Calculated properties

1. reaction Ru(acac)* + O* → Ru* + CH3C(O)2CHC(CH3)O* on Ru(0001), acac: acetylacetonate: harmonic transition-state theory on RPBE//rev-vdW-DF2 (remark: the saddle is only one stage's, and another may be higher; DFT didn't follow the whole path) log10 of the forward rate constant in s⁻¹ at 200 °C, per site at unit coverages -12.8, log10 of the forward rate constant in s⁻¹ at 300 °C, per site at unit coverages -8.6, log10 of the forward rate constant in s⁻¹ at 400 °C, per site at unit coverages -5.7, log₁₀(k_−1/s⁻¹), reverse step, per site with θ = 1 for each reacting adsorbate, T = 300 °C 7.7
2. slab model of the tetragonal ZrO2 (110) surface (P42/nmc, free-standing, 6 cation layers), lattice allowed to relax in the film plane, areas evaluated as cut, nothing adsorbed, axes of the 3.6 × 3.6 × 5.2 Å cell: r²SCAN+rVV10 (remark: not checked against measurements) ECN of cation layer 1 from each surface, averaged over the two sides 4.9, ECN of cation layer 2 from each surface, averaged over the two sides 6.55, ECN of cation layer 3 from each surface, averaged over the two sides 6.9
3. [Sn(OH)3]⁻(aq), singlet, trigonal-pyramidal structure: ωB97M-V/SMD//B3LYP-D4 with no outer waters Sn partial atomic charge (IAO) 0.99 e, average net charge per OH⁻ ligand from IAO population analysis -0.66 e, maximum hydrogen IAO charge 0.369 e
4. gallium zinc oxide (amorphous, 1 Ga per 1 Zn), interstitial H (charge 0; as H on metal; nearest metals Zn at 1.8 Å, Zn at 1.9 Å, Ga at 2.5 Å, Ga at 3.2 Å and Zn at 3.5 Å): HSE06 on r²SCAN geometries (remark: not checked against measurements; a learned potential made the glass; the structure isn't a minimum in HSE06; this form is never the stable one in HSE06) standard deviation of the full EPR spectrum due to In, Ga and H hyperfine splittings 16.5 mT, residual In, Ga and H hyperfine-induced ESR width without the dominant nucleus (SD of the full spectrum about its centre) 1.7 mT, spin participation ratio (as a fraction of a cell of about 160 atoms) 0.034